Crystal & Symmetry & System & Theory & Remark & Result \\
\hline
baddeleyite-type hafnia & - & complex formed by Ba replacing Hf and Ba replacing Hf, charge -1, spin 1/2, about C1 symmetry, nucleus: O with 1 O at 2.01 Å and 3 Hf at 2.07 to 2.28 Å, 2.01 Å from the atom with the most spin & DD-PBE0 on HSE06 geometries & this charge is never the stable one & ¹⁷O isotropic hyperfine coupling constant -91.1 MHz; anisotropic part b of the ¹⁷O hyperfine interaction (A∥ = a$_{iso}$ + 2b) -70.3 MHz; C$_Q$(¹⁷O) -6.35 MHz; net unpaired spin inside the atomic Voronoi polyhedron 0.432 electrons \\
amorphous indium gallium zinc oxide with an atomic ratio of In:Ga:Zn = 5:1:6 & - & In atom (bonded to 5 O; 3.45 Å from the defect) at interstitial H (charge -1; as a hydroxyl; nearest metals Zn at 2.5 Å, Zn at 2.6 Å, Ga at 2.7 Å, In at 2.7 Å and In at 2.8 Å) & HSE06 on r²SCAN geometries & such values missed their lab check, which had only other elements; a learned potential made the glass; it may ionize in a larger cell; metals trap two of the electrons, and in HSE06 such forms are almost never as stable as charge +1; includes a lasting rearrangement of the glass & quadrupole coupling constant C_Q of ¹¹⁵In 122 MHz \\
bare MgO(100) & - & surface Mg atom (bonded to 5 O, and to Cl of the adsorbate; 0.1 Å above the adsorbate-free surface's top heavy atom; one of 2 alike) beside the adsorbed product of the step Si2Cl6 → SiCl3* + SiCl3* (SiCl3 = trichlorosilyl), coverage 0.71 per nm² & HSE06 ΔSCF on r²SCAN+rVV10 geometries & its lab check passed, but had no case like this; its calibration, in a metal, may not carry over; the product may have lower forms & Mg 2p3/2 binding energy (referenced to the vacuum level of the adsorbate-free surface, calibrated to one measured line) 53.74 eV \\
niobium trialuminide & I4/mmm & vacancy-assisted W migration, from W_Al plus V_Al, ground-state pair has W moved to the Nb sublattice, rich-limit chemical potentials from the elements or vanishing vacancy formation energy, competing compounds neglected & optB86b-vdW on r²SCAN geometries & the same calculation in r2SCAN missed its lab check; an upper bound; diffusion in real samples may be far faster & activation energy of diffusion with equilibrium vacancies, Nb-rich 2.16 eV; activation energy of diffusion with equilibrium vacancies, Al-rich 2.72 eV \\
hydroxylated (101) surface of α-cristobalite SiO$_2$, 4.9 OH nm⁻², all single silanols & - & reaction O-VO(OiPr)2* + H → O-VO(OiPr)(OCMe2)* + H2 (hydrogen abstraction by a radical; following O-H* + VO(OiPr)3 → O-VO(OiPr)2* + iPrOH; the grafted V is bonded to one O of the surface), slab model with a 1.63 nm² lateral cell & r²SCAN+rVV10 & - & R(H-H) in the transition-state geometry, new bond 1.18 Å; transition-state interatomic distance of the C–H bond broken in the reaction 1.19 Å; minimum possible magnitude of the imaginary frequency at the saddle point 588 1/cm \\
alpha-Al2O3 & R-3c & Bi on Al's site, charge -1, spin 1/2, about C3 symmetry & DD-PBE0 on HSE06 geometries & - & total net spin on aluminum atoms 0.04 electrons; total net spin on bismuth atoms 0.50 electrons; total net spin on oxygen atoms 0.46 electrons \\
InGaZnO4 (R3m) with B on 11.1% of the In sites (1.4×10²¹ cm⁻³) & - & crystal with Ga and Zn in separate layers, periodic array of neutral dopants, at the undoped r2SCAN lattice, site symmetry m, no spin-orbit coupling & HSE06 on r²SCAN geometries & not checked against measurements; another form is close in energy, and other methods may prefer it & conduction band velocity normalized to the undoped band's at the level one electron per dopant would reach (corrected for the dopant array's band folding) 0.95; unfolded conduction band (CB) weight at the Fermi level for an electron density equal to the dopant density 88 %; B character of the conduction band at the Fermi level corresponding to one electron per dopant 0.7 %; percentage contribution of the replaced atom to the undoped conduction band, at the level it would fill to if each dopant gave one electron 2.9 % \\
Ru(acac)2(CO)2 adsorbed on Ru(0001) precovered with 5.0 O per nm² & - & 1.59 nm² cell, acac: acetylacetonate & optB88-vdW//rev-vdW-DF2 & the same calculation in rev-vdW-DF2 missed its lab check on clean surfaces & binding energy to the surface (negative if bound) -2.51 eV; ΔΔE_ads vs. clean surface (positive = weaker binding) 0.25 eV \\
ZrSiO4 & I41/amd & La on Zr's site, charge 0, spin 1/2, about C1 symmetry, nucleus: Si with 4 O at 1.61 to 1.66 Å, 2.86 Å from the atom with the most spin & PBEsol on HSE06 geometries & the defect's images may have set the spin's place; the isotropic part lacks core polarization & Fermi-contact hyperfine coupling a for silicon-29 11.0 MHz; anisotropic ²⁹Si hyperfine constant b (A∥ = a + 2b) -0.46 MHz \\
Mo in place of one Ta atom 3.7 Å below the N-terminated ε-TaN(10-11) surface & - & - & RPBE on rescaled rev-vdW-DF2 geometries & the same calculation in rev-vdW-DF2 missed its lab check on pure metals & substitution energy of Mo for Ta relative to bulk Mo and bulk Ta 1.99 eV \\
MFM capacitor at 0 V (ferroelectric: tetragonal P4mm PbTiO$_3$ (001), both electrodes: Al (001)) & - & TiO$_2$-terminated bottom, PbO-terminated top, 16 cation monolayers, fcc Al electrodes strained to match the film, abrupt single-domain supercell, polarization pointing toward the top electrode, plane 1 at the interface the polarization points away from & r²SCAN+rVV10 & not checked against measurements & out-of-plane component of the cation–anion relative polar displacement for cation layer 7 0.37 Å; out-of-plane component of the cation–anion relative polar displacement for cation layer 8 0.53 Å; out-of-plane component of the cation–anion relative polar displacement for cation layer 9 0.37 Å; out-of-plane component of the cation–anion relative polar displacement for cation layer 10 0.53 Å; out-of-plane component of the cation–anion relative polar displacement for cation layer 11 0.37 Å; out-of-plane component of the cation–anion relative polar displacement for cation layer 12 0.53 Å \\
amorphous indium gallium zinc oxide with an atomic ratio of In:Ga:Zn = 2:1:3 & - & O atom (neighbours Ga at 1.85 Å (which has 4 O), Zn at 2.06 Å (4 O), Zn at 2.13 Å (4 O), In at 2.17 Å (6 O); 2.68 Å from the defect) at an O vacancy with one H 2.2 Å away (charge -1; as H on metal; the missing O was bonded to 1 Ga and 2 Zn; the metals nearest to the vacant site are In at 1.6 Å, In at 1.8 Å, Ga at 2.5 Å, Zn at 2.6 Å and Zn at 3.2 Å) & r²SCAN ΔSCF & not checked against measurements; a learned potential made the glass; the structure isn't a minimum in HSE06; metals trap two of the electrons, and in HSE06 such forms are almost never as stable as charge +1; includes a lasting rearrangement of the glass; without the cell's charged background, about 0.2 eV higher per unit of positive charge & XPS chemical shift ΔE$_b$ of the O 1s level relative to its mean in the defect-free film 0.36 eV \\
monolayer SnSSe on monolayer GaSe, S-Sn-Se from the bottom, in AbbA CaB stacking & - & stacking listed bottom to top, anions in uppercase, layers strained to a common in-plane lattice constant & HSE06-D3(BJ) on r²SCAN+rVV10 geometries & not checked against measurements & electrostatic potential step Δφ across the slab (vacuum above minus below) 297.4 mV \\
rock salt ZnO with Na on 25% of the cation sites and Sc on 25% of the cation sites & - & stress-free, one quasi-random Zn24Na12Sc12O48 cell & r²SCAN+rVV10 & - & ECN of O 5.5; mean bond length around O 2.158 Å \\
amorphous Ga$_2$O$_3$ (a-Ga$_2$O$_3$) & - & O atom (bonded to 3 Ga; 3.15 Å from the defect) at interstitial H (charge -1; as a hydroxyl; nearest metals Ga at 2.4 Å, Ga at 2.4 Å, Ga at 2.5 Å, Ga at 3.0 Å and Ga at 3.2 Å) & HSE06 on r²SCAN geometries & such values missed their lab check; a learned potential made the glass; metals trap two of the electrons & ¹⁷O quadrupole coupling C_Q (eQV_zz/h) 6.20 MHz \\
N substituting for O, with F added, near the a-Al$_2$O$_3$/a-InGaZnO$_4$ interface & - & 0.2 Å from interface 1 on the amorphous InGaZnO$_4$ side & r²SCAN & one site in one model; its depth differs with its charge; not checked against measurements & binding energy (positive if bound) relative to interstitial F 6.3 Å into the amorphous InGaZnO$_4$, Fermi level at the CBM of amorphous InGaZnO$_4$ 0.43 eV \\